First-principles data

With r2SCAN, we obtain for orthorhombic Zn3(AsO4)(BO3) [#33] an energy of formation of -1.77 eV/atom.
With PBEsol, we obtain for cubic Y4IrIn [#216] an energy of formation of -0.59 eV/atom.
Calculations on rhombohedral Ta2V3Mn [#166] with PBEsol yield an energy of formation of -0.23 eV/atom.
With r2SCAN, we obtain for orthorhombic ZrMoAl [#63] an energy of formation of -0.37 eV/atom.
With r2SCAN, we obtain for cubic Gd3ZnO [#221] an energy of formation of -1.31 eV/atom.
With r2SCAN, we obtain for orthorhombic HfTaB3 [#63] an energy of formation of -0.99 eV/atom.
With r2SCAN, we obtain for xenotime-type ScAsO4 an energy of formation of -2.46 eV/atom.
With r2SCAN, we obtain for B1 CaSe an energy of formation of -2.33 eV/atom. In the lab, it shows a formation enthalpy of -88 kcal/mol (298 K).
Calculations on trigonal HfTa3C2 [#156] with r2SCAN yield an energy of formation of -0.69 eV/atom.
With r2SCAN, we obtain for FeCo3Al2 [P4/mmm] an energy of formation of -0.42 eV/atom.
Calculations on orthorhombic Cs2CaTe2 [#72] with HSEsol yield an energy of formation of -1.40 eV/atom.
Calculations on tetragonal LaRh2Zn4 [#139] with r2SCAN yield an energy of formation of -0.43 eV/atom.
With r2SCAN, we obtain for Sr5Zn6As8 [C2/m] an energy of formation of -0.92 eV/atom.
With r2SCAN, we obtain for La5Nb2O12 [C2/m] an energy of formation of -3.52 eV/atom.
With r2SCAN+rVV10, we obtain for Fe3Pd8 [C2/m] an energy of formation of -0.15 eV/atom.
With r2SCAN+rVV10, we obtain for tetragonal ordered Mg0.2Zn0.8Se [#82] an energy of formation of -0.94 eV/atom.
With HSE06, we obtain for rhombohedral CaZrP2 [#166] an energy of formation of -1.42 eV/atom.
With r2SCAN+D4, we obtain for trigonal La4P2I3 [#164] an energy of formation of -1.77 eV/atom.
Calculations on LaSbS3 [P21/c] with r2SCAN yield an energy of formation of -1.38 eV/atom.
With r2SCAN+U, we obtain for BaMn2Fe4O11 [P63/mmc] an energy of formation of -1.92 eV/atom.
With r2SCAN, we obtain for Zr9Mo4B [P63/mmc] an energy of formation of -0.13 eV/atom.
Calculations on monoclinic RbAgHfTe3 [#11] with r2SCAN+rVV10 yield an energy of formation of -0.91 eV/atom.
Calculations on monoclinic CaNi3P2 [#12] with r2SCAN yield an energy of formation of -0.82 eV/atom.
With r2SCAN, we obtain for orthorhombic Na2PdSe2 [#36] an energy of formation of -0.95 eV/atom.
Calculations on rhombohedral BiScTe3 [#160] with HSE06+D3 yield an energy of formation of -0.83 eV/atom.
With r2SCAN, we obtain for Y16TiRh15 [Fm-3m] an energy of formation of -0.79 eV/atom.
With r2SCAN, we obtain for hexagonal LaGd3 [#194] an energy of formation of 0.01 eV/atom.
With r2SCAN, we obtain for monoclinic Co2Ir [#8] an energy of formation of 0.02 eV/atom.
With r2SCAN, we obtain for orthorhombic Co3Be5 [#65] an energy of formation of -0.22 eV/atom.
Calculations on Cu24Ti4OsMo3Se32 [I-42m] with r2SCAN yield an energy of formation of -0.50 eV/atom.
Calculations on Ba2Ta2O7 [Cmcm] with r2SCAN yield an energy of formation of -3.29 eV/atom.
Calculations on LiPd6Te [I4/mmm] with r2SCAN yield an energy of formation of -0.30 eV/atom.